When Al on Si's site near the interface of nitrided SiO2 on the polar faces of 4H-SiC (0.5 Å from interface 1 into the 4H-SiC, Si-face (0001) 4H-SiC in contact with nitrided SiO₂) is calculated with r2SCAN meta-GGA (remark: one site in one model; shallow levels aren't counted), the lowest-energy charge state throughout the 4H-SiC gap is -1 e.